Compound, System, Method, Remark, ΔE_B(Zn 2p) with respect to the pristine-film Zn average [eV]
amorphous 2:1:3 indium-gallium-zinc oxide, "Zn atom (neighbours O at 1.90, 1.92 and 1.97 Å; H at 1.76 Å; nearest metal Zn at 2.87 Å; 1.76 Å from the defect) at an O vacancy holding one H (charge +1; as H on metal; the missing O was bonded to 2 In and 2 Zn; nearest metals Zn at 1.8 Å, In at 2.0 Å, In at 2.5 Å, Zn at 2.7 Å and In at 3.5 Å)", r²SCAN ΔSCF, "not checked against measurements; a learned potential made the glass; without the cell's charged background, about 0.2 eV higher per unit of positive charge", 0.31
amorphous Ga-Zn oxide (Ga:Zn = 1:5), "Zn atom (neighbours O at 1.94 and 2.13 Å; H at 1.70 Å; nearest metal Zn at 2.43 Å; 1.61 Å from the defect) at an O vacancy with one H 2.4 Å away (charge -1; as H on metal; the missing O was bonded to 4 Zn; the metals nearest to the vacant site are Zn at 1.6 Å, Zn at 1.6 Å, Zn at 1.8 Å, Zn at 2.3 Å and Zn at 3.2 Å)", LAK ΔSCF on r²SCAN geometries, "not checked against measurements; a learned potential made the glass; the structure isn't a minimum in HSE06; it may ionize in a larger cell; metals trap two of the electrons, and in HSE06 such forms are almost never as stable as charge +1; without the cell's charged background, about 0.2 eV higher per unit of positive charge", -0.15
amorphous GaZnO_x (Ga/Zn = 1/1), "Zn atom (neighbours O at 1.89, 1.95, 1.99 and 2.06 Å; nearest metal Ga at 2.82 Å), sample 8, generated by quenching, no defect introduced", LAK ΔSCF on r²SCAN geometries, not checked against measurements; a learned potential made the glass, 0.04
amorphous In-Zn oxide (In:Zn = 1:2), "Zn atom (neighbours O at 1.94, 2.02 and 2.03 Å; H at 1.64 Å; nearest metal Zn at 2.62 Å; 1.64 Å from the defect) at an O vacancy with one H 3.9 Å away (charge -1; as H on metal; the missing O was bonded to 1 In and 3 Zn; the metals nearest to the vacant site are In at 1.7 Å, Zn at 1.8 Å, In at 2.4 Å, In at 2.5 Å and Zn at 3.2 Å)", r²SCAN ΔSCF, "not checked against measurements; a learned potential made the glass; it may ionize in a larger cell; metals trap two of the electrons, and in HSE06 such forms are almost never as stable as charge +1; includes a lasting rearrangement of the glass; without the cell's charged background, about 0.2 eV higher per unit of positive charge", 0.39
amorphous InZnO_x (In/Zn = 1/5), "Zn atom (with a share of the trapped electrons; neighbours O at 1.94, 1.97 and 2.01 Å; nearest metal In at 2.50 Å; 3.86 Å from the defect) at interstitial H (charge -1; as a hydroxyl; nearest metals Zn at 2.5 Å, Zn at 2.6 Å, Zn at 2.6 Å, Zn at 2.7 Å and In at 2.7 Å)", LAK ΔSCF on r²SCAN geometries, "not checked against measurements; a learned potential made the glass; it may ionize in a larger cell; metals trap two of the electrons, and in HSE06 such forms are almost never as stable as charge +1; includes a lasting rearrangement of the glass; without the cell's charged background, about 0.2 eV higher per unit of positive charge", -0.21